Calculated properties

r2SCAN+U predicts that MnFe6In4TiO18 [P21212] has a ρ of 5.68 g/cm^3 and an energy relative to competing phases of 42 meV per atom.